[DFT (r2SCAN)] aluminum nitride (P6_3mc), ordered alloy with Y on 1 of 6 Al sites, wurtzite structure, neutral Al5YN6 cell of symmetry P31m, in shear on (10-10) along [-12-10], other stresses relaxed: distance between the Al-N neighbours that the load stretches most (at 17.5% shear strain) = 1.922 Å, distance between the Al-N neighbours that the load stretches most (at 21% shear strain) = 1.942 Å, distance between the Al-N neighbours that the load stretches most (at 24.5% shear strain) = 1.962 Å, distance between the Al-N neighbours that the load stretches most (at 28% shear strain) = 1.984 Å, distance between the Al-N neighbours that the load stretches most (at 31.5% shear strain) = 2.006 Å